DFT results

Formula; Symmetry; Case; Method; DOS within ~0.2 eV of E_F [states/eV per atom]
hexagonal GaNiZr(10-10) surface; P-62m; t_film = 17.7 Å; vdW-DF2; 0.653
Ta5Ru6Pt; Immm; (001) surface, 19.0 Å film; r²SCAN; 0.566